| Compound | System | Method | Remark | Average tail tilt angle from the surface normal [degrees] |
|---|---|---|---|---|
| bare (100)-oriented copper surface | ordered monolayer of the sulfonic acid C18H38O3S (R-SO3H → RSO3* + ½ H2, R = octadecyl), packing density 4.51 molecules/nm², 2 per supercell | rev-vdW-DF2 | this kind of calculation missed its lab check; such tilts were far too large | 34.5 |